orthorhombic V-Pd compound V3Pd4 in Cmmm, #65; DFT (r2SCAN); unit-cell edge length a 4.803 Å; unit cell dimension b 8.317 Å; lattice parameter c 4.933 Å